[r²SCAN on r²SCAN+rVV10 geometries] a free-standing (111) film of 6 cation layers cut from cubic (fluorite, Fm-3m) CeO2, 1×2 cell, bare, doped with 2 Gd for Ce and 1 O vacancy per 102 Å² cell, dopants in the outermost cation layer (remark: the same calculation in r2SCAN+rVV10 missed its lab check): ΔE_seg with respect to the film centre (negative favours segregation) = -0.044 eV per Gd
[r²SCAN on r²SCAN+rVV10 geometries] unsupported 6-cation-layer ZrO2 (001) slab cleaved from the antipolar Pbca phase, Miller indices based on a 10.1 × 5.3 × 5.1 Å unit cell, unpassivated, 2 Gd_Zr + 1 V_O per 53 Å² cell, Gd in the first subsurface cation layer (remark: the same calculation in r2SCAN+rVV10 missed its lab check; the doped film is only metastable with the dopants in the middle; includes a rearrangement of a face with the dopants in the middle): ΔE_seg with respect to the film centre (negative favours segregation) = -0.584 eV per Gd
[r²SCAN+rVV10] m-HfO2 (111) slab in vacuum (P21/c, 6 cation layers), clean film with 2 Gd on the Hf sublattice and 1 O vacancy per cell (A = 49 Å²), Gd in the second-outermost cation layer (remark: this method missed its lab check): ΔE_seg with respect to the film centre (negative favours segregation) = -0.608 eV per Gd
[r²SCAN on r²SCAN+rVV10 geometries] m-Hf0.5Zr0.5O2 (-111) slab in vacuum (P21/c, 6 cation layers), Hf and Zr in alternate planes, with 2 H2O taken up on each face, doped with 2 Gd for Hf and 1 O vacancy per 44 Å² cell, dopants in the outermost cation layer at the face with the higher vacuum level before doping (remark: the same calculation in r2SCAN+rVV10 missed its lab check): ΔE_seg with respect to the film centre (negative favours segregation) = -0.934 eV per Gd